{"compound": "gaseous FeH2(CO)4⁺", "system": "quartet, rearranged, cation of: tetracarbonyldihydridoiron", "method": "PBE0-D3(BJ)//ωB97X-D3(BJ)", "remark": "a ground state's spin is unsure", "electronic spin-state splitting E_doublet − E_quartet [eV]": 0.15}
{"compound": "gaseous Nb(NMe2)⁺", "system": "quartet, cation of: (dimethylamido)niobium", "method": "r2SCAN-D4//ωB97X-D3(BJ)", "remark": "the doublet is spin-contaminated, so the true gap may differ much", "electronic spin-state splitting E_doublet − E_quartet [eV]": 0.52}
{"compound": "gaseous Ni(OH)2⁺", "system": "quartet, cation of: dihydroxonickel", "method": "r2SCAN-D4//ωB97X-D3(BJ)", "remark": "the doublet is spin-contaminated, so the true gap may differ much", "electronic spin-state splitting E_doublet − E_quartet [eV]": 0.42}
{"compound": "gaseous FeF(CO)2", "system": "name: dicarbonylfluoroiron", "method": "PBE0-D3(BJ)//ωB97X-D3(BJ)", "remark": "a ground state's spin is unsure", "electronic spin-state splitting E_doublet − E_quartet [eV]": 0.27}
{"compound": "gaseous TiMe", "system": "name: methyltitanium", "method": "B2GP-PLYP-D3(BJ)//ωB97X-D3(BJ)", "remark": "the doublet is spin-contaminated, so the true gap may differ much", "electronic spin-state splitting E_doublet − E_quartet [eV]": 0.35}
{"compound": "gaseous MoCl4(PMe3)⁻", "system": "quartet, anion of: tetrachloro(trimethylphosphine)molybdenum", "method": "r2SCAN-D4//ωB97X-D3(BJ)", "remark": "the doublet is spin-contaminated, so the true gap may differ much", "electronic spin-state splitting E_doublet − E_quartet [eV]": 0.50}
{"compound": "gaseous MoCl3(PMe3)", "system": "name: trichloro(trimethylphosphine)molybdenum", "method": "PBE0-D3(BJ)//ωB97X-D3(BJ)", "remark": "a ground state's spin is unsure", "electronic spin-state splitting E_doublet − E_quartet [eV]": 0.12}
{"compound": "gaseous IrI⁻", "system": "quartet, anion of: iridium monoiodide", "method": "PBE0-D3(BJ)//ωB97X-D3(BJ)", "remark": "a ground state's spin is unsure", "electronic spin-state splitting E_doublet − E_quartet [eV]": 0.09}
{"compound": "gaseous CoO(OH)2", "system": "name: dihydroxooxocobalt", "method": "PBE0-D3(BJ)//ωB97X-D3(BJ)", "remark": "the doublet is spin-contaminated, so the true gap may differ much", "electronic spin-state splitting E_doublet − E_quartet [eV]": 0.54}
{"compound": "gaseous Nb(NEt2)3⁻", "system": "quartet, anion of: tris(diethylamido)niobium", "method": "ωB97M-V//ωB97X-D3(BJ)", "electronic spin-state splitting E_doublet − E_quartet [eV]": 0.27}
{"compound": "gaseous PtF4⁺", "system": "quartet, cation of: platinum tetrafluoride", "method": "ωB97M-V//ωB97X-D3(BJ)", "remark": "the doublet is spin-contaminated, so the true gap may differ much", "electronic spin-state splitting E_doublet − E_quartet [eV]": 0.41}
{"compound": "gaseous Si(NH3)⁻", "system": "quartet, in loosely held pieces, anion of: amminesilicon", "method": "B2GP-PLYP-D3(BJ)//ωB97X-D3(BJ)", "remark": "the doublet is spin-contaminated, so the true gap may differ much", "electronic spin-state splitting E_doublet − E_quartet [eV]": 0.45}
{"compound": "gaseous RuCl(CO)", "system": "name: carbonylchlororuthenium", "method": "B2GP-PLYP-D3(BJ)//ωB97X-D3(BJ)", "remark": "a ground state's spin is unsure", "electronic spin-state splitting E_doublet − E_quartet [eV]": 0.18}
{"compound": "gaseous Mo(OH)4⁻", "system": "quartet, anion of: tetrahydroxomolybdenum", "method": "r2SCAN-D4//ωB97X-D3(BJ)", "remark": "a ground state's spin is unsure", "electronic spin-state splitting E_doublet − E_quartet [eV]": 0.20}
{"compound": "gaseous CoS", "system": "name: cobalt monosulfide", "method": "PBE0-D3(BJ)//ωB97X-D3(BJ)", "remark": "the doublet is spin-contaminated, so the true gap may differ much", "electronic spin-state splitting E_doublet − E_quartet [eV]": 0.54}
{"compound": "gaseous TaCl2Br⁻", "system": "quartet, anion of: bromodichlorotantalum", "method": "r2SCAN-D4//ωB97X-D3(BJ)", "electronic spin-state splitting E_doublet − E_quartet [eV]": 0.24}
{"compound": "gaseous RhOI⁻", "system": "quartet, anion of: iodooxorhodium", "method": "B2GP-PLYP-D3(BJ)//ωB97X-D3(BJ)", "remark": "the doublet is spin-contaminated, so the true gap may differ much", "electronic spin-state splitting E_doublet − E_quartet [eV]": 0.33}
{"compound": "gaseous IrF5⁺", "system": "quartet, cation of: iridium pentafluoride", "method": "ωB97M-V//ωB97X-D3(BJ)", "remark": "the doublet is spin-contaminated, so the true gap may differ much", "electronic spin-state splitting E_doublet − E_quartet [eV]": 0.46}
{"compound": "gaseous OsMe2⁻", "system": "quartet, anion of: dimethylosmium", "method": "r2SCAN-D4//ωB97X-D3(BJ)", "electronic spin-state splitting E_doublet − E_quartet [eV]": 0.03}
{"compound": "gaseous WO(NMe2)", "system": "name: (dimethylamido)oxotungsten", "method": "B2GP-PLYP-D3(BJ)//ωB97X-D3(BJ)", "remark": "the doublet is spin-contaminated, so the true gap may differ much", "electronic spin-state splitting E_doublet − E_quartet [eV]": 0.21}
{"compound": "gaseous Mo(acac)2⁺", "system": "quartet, cation of: bis(acetylacetonato)molybdenum", "method": "r2SCAN-D4//ωB97X-D3(BJ)", "electronic spin-state splitting E_doublet − E_quartet [eV]": 0.44}
{"compound": "gaseous TaCl3⁻", "system": "quartet, anion of: tantalum trichloride", "method": "B2GP-PLYP-D3(BJ)//ωB97X-D3(BJ)", "remark": "a ground state's spin is unsure", "electronic spin-state splitting E_doublet − E_quartet [eV]": 0.08}
{"compound": "gaseous MoF3Cl⁻", "system": "quartet, anion of: chlorotrifluoromolybdenum", "method": "r2SCAN-D4//ωB97X-D3(BJ)", "remark": "the doublet is spin-contaminated, so the true gap may differ much", "electronic spin-state splitting E_doublet − E_quartet [eV]": 0.38}
{"compound": "gaseous MoCl3I⁻", "system": "quartet, anion of: trichloroiodomolybdenum", "method": "B2GP-PLYP-D3(BJ)//ωB97X-D3(BJ)", "remark": "the doublet is spin-contaminated, so the true gap may differ much", "electronic spin-state splitting E_doublet − E_quartet [eV]": 0.47}